[r²SCAN+rVV10 with PBEsol's Born charges and ε∞] PbTiO3 with the perovskite structure, (111) film at 0% biaxial strain, space group Cm, pseudocubic axes a ≤ b ≤ c, single domain at 0 K and fixed strain (remark: this method missed its lab check; the cell is polar, so this may be a frozen ferroelectric's response): lowest eigenvalue of ε(0) = 30.7, intermediate principal component of the diagonalized static dielectric tensor = 282, largest principal zero-frequency dielectric constant = 423
[DFT-PBEsol] perovskite BaZrO3 with 1 Mg for Zr and 1 O vacancy in 8 formula units, lowest arrangement found, stress-free, space group Cm, pseudocubic axes a ≤ b ≤ c, single domain at 0 K and fixed strain (remark: the same calculation in r2SCAN+rVV10 missed its lab check; functionals disagree on whether it's polar; the cell is polar, so this may be a frozen ferroelectric's response): lowest eigenvalue of ε(0) = 38.6, intermediate principal component of the diagonalized static dielectric tensor = 44.8, largest principal zero-frequency dielectric constant = 51.8
[DFT (LDA)] GdScO3 with the perovskite structure, film with +2% biaxial strain in the (111) plane, P21/c symmetry, pseudocubic frame with a ≤ b ≤ c, single-domain state at constant strain and 0 K (remark: not checked against measurements): lowest eigenvalue of ε(0) = 21.1, intermediate principal component of the diagonalized static dielectric tensor = 24.2, largest principal zero-frequency dielectric constant = 28.0
[r²SCAN+rVV10 with PBEsol's Born charges and ε∞] perovskite SrZrO3 with 1 In_Zr and 1 Ta_Zr substitutions in 8 formula units, lowest-energy arrangement found, stress-free, space group P-1, pseudocubic axes with a ≤ b ≤ c, single domain at 0 K, clamped strain (remark: this method missed its lab check): lowest eigenvalue of ε(0) = 30.3, intermediate principal component of the diagonalized static dielectric tensor = 35.8, largest principal zero-frequency dielectric constant = 37.6
[DFT-PBEsol] perovskite SrZrO3 with 1 Mg for Zr and 1 O vacancy in 8 formula units, lowest arrangement found, stress-free, space group P1, pseudocubic axes a ≤ b ≤ c, single domain at 0 K and fixed strain (remark: the same calculation in r2SCAN+rVV10 missed its lab check; the cell is polar, so this may be a frozen ferroelectric's response): lowest eigenvalue of ε(0) = 26.1, intermediate principal component of the diagonalized static dielectric tensor = 30.4, largest principal zero-frequency dielectric constant = 36.0
[DFT-PBEsol] rutile TiO2 with 3 Sb for Ti and 1 Li for Ti in 16 formula units, lowest arrangement found, stress-free, space group C2, the ideal rutile cell's axes a ≤ b, single domain at 0 K and fixed strain (remark: the same calculation in r2SCAN+rVV10 missed its lab check; the rutile cell can't hold a distortion that may lower it; a very soft mode makes the permittivity uncertain along one axis; functionals disagree over twofold along one direction; its symmetry isn't settled; undoped rutile TiO2 comes out much too soft): lowest eigenvalue of ε(0) = 70.6, intermediate principal component of the diagonalized static dielectric tensor = 114, lower bound on the highest principal static permittivity = 1400
[DFT-PBEsol] anatase TiO2 co-doped with 1 Nd on Ti and 1 F on O sites per 16 formula units, energetically most favorable arrangement found, stress-free cell (P1), referred to ideal anatase axes with a ≤ b, mechanically clamped single-domain response at 0 K (remark: the same calculation in r2SCAN+rVV10 missed its lab check; the cell is polar, so this may be a frozen ferroelectric's response): lowest eigenvalue of ε(0) = 30.0, intermediate principal component of the diagonalized static dielectric tensor = 52.5, largest principal zero-frequency dielectric constant = 67.8
[DFT-PBEsol] perovskite SrHfO3 with 1 Mg for Hf and 1 W for Hf in 8 formula units, lowest arrangement found, stress-free, space group P-1, pseudocubic axes a ≤ b ≤ c, single domain at 0 K and fixed strain (remark: the same calculation in r2SCAN+rVV10 missed its lab check): lowest eigenvalue of ε(0) = 29.8, intermediate principal component of the diagonalized static dielectric tensor = 37.7, largest principal zero-frequency dielectric constant = 46.6
[r²SCAN+rVV10 with PBEsol's Born charges and ε∞] superlattice of alternating (001) layers of perovskite SrZrO3 and BaZrO3, 1/1 stacking of cation planes, stress-free, space group P21/m, pseudocubic axes a ≤ b, single domain, 0 K, fixed strain (remark: not checked against measurements; its symmetry isn't settled): lowest eigenvalue of ε(0) = 33.7, intermediate principal component of the diagonalized static dielectric tensor = 39.2, largest principal zero-frequency dielectric constant = 47.4
[r²SCAN+rVV10 with PBEsol's Born charges and ε∞] perovskite-type SrHfO3 in which tin replaces 6 of the hafnium atoms in 8 formula units, one SQS supercell relaxed to zero stress, P-1 symmetry, a_pc ≤ b_pc ≤ c_pc, monodomain, fixed-strain response at T = 0 K (remark: this method missed its lab check): lowest eigenvalue of ε(0) = 16.6, intermediate principal component of the diagonalized static dielectric tensor = 17.9, largest principal zero-frequency dielectric constant = 19.4
[r²SCAN+rVV10 with PBEsol's Born charges and ε∞] Sr5Ti4O13:Ba (Ruddlesden-Popper structure, 1 Ba in place of Sr per 2 f.u.), stress-free, space group Amm2, the ideal Ruddlesden-Popper cell's axes a ≤ b, single domain at 0 K and fixed strain (remark: this method missed its lab check; a very soft mode makes the permittivity uncertain along one axis; functionals disagree over twofold along one direction; functionals disagree on whether it's polar; its symmetry isn't settled): lowest eigenvalue of ε(0) = 50.5, intermediate principal component of the diagonalized static dielectric tensor = 3120, lower bound on the highest principal static permittivity = 1700
[DFT (LDA)] (Nd, Al) co-substituted perovskite CaTiO3 (6 Nd on Ca sites and 6 Al on Ti sites per 8 formula units), one SQS cell, fully relaxed to zero stress, Pm symmetry, pseudocubic axes with a ≤ b ≤ c, single domain at 0 K, constant strain (remark: the same calculation in r2SCAN+rVV10 missed its lab check; r2SCAN+rVV10 overestimates undoped CaTiO3's permittivity): lowest eigenvalue of ε(0) = 20.6, intermediate principal component of the diagonalized static dielectric tensor = 28.5, largest principal zero-frequency dielectric constant = 29.4